First-principles data

one Al adatom on Al(111) with substitutional Si at x = 0.25 in the first atomic layer / r²SCAN+rVV10 (remark: the added element's arrangement is assumed) / shortest distance to an Si atom at the most stable adsorption site 2.49 angstrom / zad − z_top(clean) at the lowest-energy site 1.72 angstrom / abs(μ_spin) on the adatom (Hirshfeld, lowest site) 0.00 μ_B